{"compound": "wurtzite-phase GaN (0001) layer between two grounded O-terminated RuO2 (101) contacts", "system": "8 cation planes thick, rutile RuO2 strained to fit the film, single domain, at the interface that the polarization points away from", "method": "r2SCAN+rVV10", "remark": "not checked against measurements; the electrode is strained by up to 5.2%; an electrode reconstructed; an interface reacted", "number of contacts from film Ga to electrode Ru, normalized by interface area [per nm²]": 7.1, "length of the shortest contact between gallium in the film and ruthenium in the electrode [Å]": 2.95, "mean contact distance d(Ga_film–Ru_electrode) [Å]": 3.08}